Crystal & Case & Method & Remark & Result \\
\hline
silicon (100) surface in the 2×1 reconstruction with one chlorine atom bonded to each dimer atom & Si atom (in SiH2; bonded to 2 H, and to Cl and Si of the surface) of reacted SiH2 (turned into ClH2Si (with Cl from the slab, on Si)), coverage 0.85 per nm² & r²SCAN+rVV10 & other products may be lower & interatomic distance between bonded Si and H atoms 1.48 Å; Si(adsorbate)-Cl(surface) bond distance 2.05 Å; Si–Si bond length to the surface 2.37 Å; height above the topmost non-hydrogen atom of the adsorbate-free surface 0.3 Å \\
vitreous GeS$_2$ & reaction Ge-S + HCl → Ge-Cl + H-S of one molecule with one Ge-S bond, at one 2.34 Å bond picked for a low transition state, with the attacked Ge bonded to 2 S, and the leaving S to 2 Ge at an angle of 83° to the bond, at the transition state & r²SCAN+rVV10 & a learned potential made the glass & q$_{Bader}$(attacked Ge) 0.95 e; net Bader charge on the departing S -0.68 e; net atomic charge of the molecule's Cl from Bader analysis -0.53 e; QTAIM charge of the transferred H atom 0.32 e \\
reaction 13/5 Ti5Si3(s) + SiH4(g) → 11/5 Ti5Si4(s) + 2 TiH2(s) & - & r²SCAN+rVV10//rev-vdW-DF2 & not checked against measurements & reaction energy from total electronic energies -3.14 eV; ΔG at 200 °C with each gas at 1 bar -2.07 eV; ΔG at 300 °C with each gas at 1 bar -1.87 eV; ΔG at 400 °C with each gas at 1 bar -1.66 eV \\
hydroxylated hexagonal La$_2$O$_3$(0001) surface with 10.0 OH/nm² & band of the symmetric La-O stretch of OH bonded to Hf and two La (mixed with the antisymmetric La-O stretch of O bonded to Hf and three La; skeletal bend at Hf bonded to two Cl and four O; one mode per cell) at the reacting site after the step O-HfCl3* + H2O → O-HfCl2(OH)* + HCl (earlier: HfCl4 binds at O-H and loses Cl as HCl), 1.2 nm² cell & rev-vdW-DF2 & one of several forms of this termination; the product may have lower forms & mean bond distance of the stretching bonds 2.520 Å \\